{"formula": "LiZnP (lithium zinc phosphide)", "sg": "P63mc", "xc": "revTPSS", "remark": "doubtful: it includes the strain energy of another functional's geometry", "enthalpy of formation [eV atom⁻¹]": -0.49}
{"formula": "ordered BaTa0.5Nb0.5O3", "sg": "Fm-3m", "xc": "PBEsol", "enthalpy of formation [eV atom⁻¹]": -3.03}
{"formula": "ZrNi2Si2", "sg": "I4/mmm", "xc": "PBEsol", "enthalpy of formation [eV atom⁻¹]": -0.90}
{"formula": "Rb2PdF3Br", "sg": "Amm2", "xc": "r²SCAN+SOC", "enthalpy of formation [eV atom⁻¹]": -2.15}